With revTPSS, we obtain for cubic Pd (palladium) (space group No. 225) (at 1.5 GPa) a calculated E<sub>gap</sub> of 0.00 eV. Measurements on Pd (Fm-3m) at ambient pressure find a band gap of 0 eV (a metal, no gap). Calculations on orthorhombic Cu<sub>2</sub>HOI (space group No. 62) with PBE+D4 yield a calculated E<sub>gap</sub> of 0.65 eV. With DFT-r2SCAN, we obtain for rock-salt SnSe (space group Fm-3m) (+0.75% uniaxial strain along [001]) an E(ε) − E(0) of 0.611 meV per atom and a stress along the uniaxial loading direction (positive for tension) of 0.949 GPa. With DFT (LDA), we obtain for SbVS4 (space group P3m1) (-3% biaxial strain in the (0001) plane) a DOS near E<sub>F</sub> (about ±0.2 eV) of 0.574 states/eV per atom, a near-E<sub>F</sub> spin polarization of 1.29 % and a maximum local spin moment of 0.478 Bohr magnetons.